Simulation summary

compound; symmetry; case; method; remark; result
Ni2CuSn; Amm2, orthorhombic; -; DFT (LDA); -; DOS near EF (about ±0.2 eV) 0.625 states/eV per atom
KScZr2O6; Pmm2; at 3 GPa; PET-OMAD-S (machine-learned potential); -; volume 13.7 Å^3/atom
SnSi5Ge6; Cm, monoclinic; -1.2% uniaxial deformation along [100]; HSE06@PBE; -; computed bandgap energy 0.79 eV
HfNi5; F-43m; -; LAK; -; DOS near EF (about ±0.2 eV) 0.559 states/eV per atom
CoW2Ge3Si3; I4mm, tetragonal; -; PET-OMat-S (machine-learned potential); without LO-TO splitting; highest phonon wavenumber at q = 0 (without LO–TO splitting) 391 cm^-1
RbAgBr2; P-3m1, trigonal; -; DFT-PBEsol; -; volume 29.8 Å^3/atom
Sc2InAlO6; P-6m2, hexagonal; -; SevenNet-l3i5 (machine-learned potential); -; volume 12.0 Å^3/atom
ZrTi3Si2Ge2; Pm, monoclinic; -; DFT-r2SCAN; -; formation energy -0.73 eV per atom